When Cd₃Hg₃Se₅Te (P3m1) ((10-10)-plane biaxial strain: -1%) is calculated with HISS, the theoretical lowest direct band-gap energy E_dir is 0.303 eV, the E_strain is 1.737 meV atom⁻¹ and the half-trace of the in-plane stress tensor (compression negative) is -0.904 GPa.